GGA-PBEsol predicts that Ti2NbVSi3Pd [Pmm2] (1 + 1 superlattice) has an average nearest-neighbor distance around Nb (CN = 12) of 2.756 Å.